First-principles data

Formula; Symmetry; System; Method; Remark; Result
TiSi (titanium monosilicide); No. 62; iodine interstitial, most stable site, I taken from HI with release of H2; PBEsol on rescaled r2SCAN geometries; "not checked against measurements; the lowest interstitial has a host atom off its site, which may take a high barrier to reach; in the undisturbed crystal it would dissolve less, bind to vacancies much more strongly and perhaps move faster; the small cell strains the interstitial, raising its energy"; "solution energy without ZPE correction 7.46 eV; energy of dissolution (r2SCAN ZPVE included) 7.48 eV"
amorphous InGaZnO4 with a surface OH density of 6.9 nm⁻²; -; "band of the umbrella of CH3 bonded to C (mixed with the wag of CH2 bonded to C and O; 3 modes per cell) at the reacting site after the step O-H* + Si(OEt)4 → O-Si(OEt)3* + EtOH, 1.2 nm² cell"; r2SCAN+rVV10; "such values missed their lab check in r2SCAN+rVV10; one small patch, and a learned potential made the glass; the product may have lower forms"; "intensity-weighted centroid of the harmonic frequencies 1394 cm⁻¹; harmonic freq. (deuterated, H → D) 1145 cm⁻¹"
polar orthorhombic HfO2 with Ti substituting for 12.5% of the cations; -; clamped to the polar phase's (001) plane at -2% biaxial strain, in its own lowest orientation, one quasi-random Hf28Ti4O64 cell; r2SCAN+rVV10; -; "V per cation 32.58 Å³; average in-plane normal stress, (σ1 + σ2)/2, tension positive -0.2 GPa"
rutile tin dioxide; No. 136; gold replacing tin, charge -1, spin 1, about D2h symmetry, nucleus: O with 3 Sn at 2.04 to 2.08 Å, 4.7 Å from the atom with the most spin, mean of 2 alike; hybrid DFT (HSE06); the ground state is unsure; "¹⁷O isotropic hyperfine coupling constant -7.65 MHz; ¹⁷O anisotropic HFCC A_aniso (A∥ = A_iso + 2A_aniso) -1.10 MHz; ¹⁷O CQ 6.49 MHz; asymmetry of the EFG tensor 0.13; net unpaired spin inside the atomic Voronoi polyhedron 0.013 electrons; s-orbital spin population in the atom's PAW sphere 0.002 electrons"
a-Al2O3 (7.2 OH/nm²); -; "C atom (in a molecule with no bond to the surface; bonded to H, 2 C and Ru; C-C 1.42 to 1.43 Å, C-Ru 2.19 Å; one of 2 alike) of intact adsorbed tricarbonyl(1,3-cyclohexadiene)ruthenium, coverage 0.90 per nm²"; r2SCAN ΔSCF on r2SCAN+rVV10 geometries; "its lab check passed, but had no case like this; one small patch, and a learned potential made the glass; the surface is metastable, as it has a lower form"; binding energy Eb of the carbon 1s level with respect to the vacuum level of the surface without adsorbates (calibrated to one measured line) 290.68 eV
Ga_Si near the interface of the SiO2-capped polar faces of Al0.25Ga0.75N; -; 2.3 Å into the amorphous SiO2 from interface 1, the metal face, (0001), of Al0.25Ga0.75N against SiO2, at a site bonded to 4 O; DFT (r2SCAN); "one site in one model; one charge is only metastable; includes a wider rearrangement of the stack; the same calculation in HSE06 missed its lab check"; thermodynamic charge-state transition energy (0/-1) from the valence band top of Al0.25Ga0.75N -0.21 eV
Al8SbAs7; F-43m; H on Sb's site, an ordered alloy, with the pure elements as reservoirs; r2SCAN with HSE06 band edges; not checked against measurements; "defect formation enthalpy with the Fermi energy at midgap 2.67 eV; thermodynamically stable charge state at EF = E_VBM + Eg/2 0.00 e"
C2H2* → 2 CH* step on the Al/Co-terminated CoAl(110) surface at a precoverage of 4.4 CO per nm²; -; 0.91 nm² cell; rev-vdW-DF2; this method missed its lab check on clean surfaces' barriers; "Ea from the adsorbed reactant 1.79 eV; Ea of the reverse step, with the products adsorbed apart as the reference 1.08 eV; coverage-induced shift of the transition-state energy from its clean-surface value, both relative to the gas phase 0.25 eV"